Calculated properties

| crystal | symmetry | system | theory | remark | result |
|---|---|---|---|---|---|
| Fe6PtCo | P4/mmm | -1.5% biaxial strain in the (110) plane | DFT (PBEsol) | doubtful | strain energy per atom 4.223 meV atom⁻¹ |
| LiFeP | P4/nmm, no. 129 | +3% uniaxial strain along [001], other dimensions held | r2SCAN meta-GGA | doubtful | strain energy per atom 3.973 meV atom⁻¹ |
| Rb4GaVF12 | P-3m1 | -1.5% uniaxial strain along [0001] | r2SCAN+D3(BJ) | - | strain energy per atom 0.258 meV atom⁻¹; uniaxial stress (+ tensile, − compressive) -0.352 GPa |
| zincblende zinc sulfide | F-43m, no. 216 | +2% uniaxial strain along [111] | WC | - | strain energy per atom 2.842 meV atom⁻¹; uniaxial stress (+ tensile, − compressive) 2.349 GPa |
| In3Ga2P5 | R3m, no. 160 | -0.75% uniaxial strain along [11-20] | PET-OMat-S (machine-learned potential) | - | strain energy per atom 0.429 meV atom⁻¹; uniaxial stress (+ tensile, − compressive) -0.736 GPa |
| demicheleite-(Br) (BiSBr) | Pnma | -1% biaxial strain in the (010) plane | PET-MAD-S 1.6+D3(BJ) (machine-learned potential) | - | strain energy per atom 0.658 meV atom⁻¹; mean in-plane normal stress in the tension-positive convention -0.388 GPa |
| HfNbO4 | P-4m2, no. 115 | +0.75% uniaxial strain along [100] | PET-OMat-S (machine-learned potential) | - | strain energy per atom 0.510 meV atom⁻¹; uniaxial stress (+ tensile, − compressive) 1.848 GPa |
| HZO | P-4m2, no. 115 | +1.6% uniaxial strain along [001] | SevenNet-0 (machine-learned potential) | - | strain energy per atom 1.844 meV atom⁻¹; uniaxial stress (+ tensile, − compressive) 3.140 GPa |
| RhPd | R-3m | +0.75% biaxial strain in the (0001) plane | PET-MAD-S 1.6 (machine-learned potential) | - | strain energy per atom 2.038 meV atom⁻¹; mean in-plane normal stress in the tension-positive convention 2.992 GPa |
| CdHg2Zn2S5 | Imm2, no. 44 | -1.5% biaxial strain in the (010) plane | PET-MAD-S 1.6 (machine-learned potential) | - | strain energy per atom 3.008 meV atom⁻¹; mean in-plane normal stress in the tension-positive convention -1.399 GPa |
| WMo2Si6 | C222, no. 21 | -1.6% uniaxial strain along [001] | DFT (PBEsol) | - | strain energy per atom 4.251 meV atom⁻¹; uniaxial stress (+ tensile, − compressive) -6.393 GPa |
| cubic barium stannate | - | -2.4% biaxial strain in the (110) plane | DFT (PBEsol) | - | strain energy per atom 17.41 meV atom⁻¹; mean in-plane normal stress in the tension-positive convention -8.337 GPa |
| Ta4Co7Cu | C2/m, no. 12 | +1% biaxial strain in the (100) plane | MACE-MPA-0 (machine-learned potential) | - | strain energy per atom 2.789 meV atom⁻¹; mean in-plane normal stress in the tension-positive convention 3.439 GPa |
| HfSnS2Se2 | - | two-dimensional structure, +2% uniaxial strain in its plane, at right angles to a shortest lattice vector, other dimensions held | DFT (PBE) | - | strain energy per atom 2.380 meV atom⁻¹; σ2D (uniaxial, tensile positive) 0.885 N/m |
| InGaTe2 | I222, no. 23 | -1% biaxial strain in the (010) plane | r2SCAN+SOC | - | strain energy per atom 0.920 meV atom⁻¹; mean in-plane normal stress in the tension-positive convention -0.496 GPa |
| ScZrGa2 | Pmmm, no. 47 | +2% biaxial strain in the (001) plane | MACE-MPA-0 (machine-learned potential) | - | strain energy per atom 7.965 meV atom⁻¹; mean in-plane normal stress in the tension-positive convention 3.362 GPa |